| Formula | Space group | Method | Remark | Formation energy [eV per atom] |
|---|---|---|---|---|
| InGaSSe2 | Cc | DFT-LDA | - | -0.5 |
| Bi2InSbTe6 | Cm | r²SCAN | doubtful: it includes the strain energy of another functional's geometry | -0.3 |
| Al5P3AsSb | R3m | HSE | - | -0.6 |
| FrCs2ScF6 | I4/m, tetragonal | r²SCAN | - | -3.5 |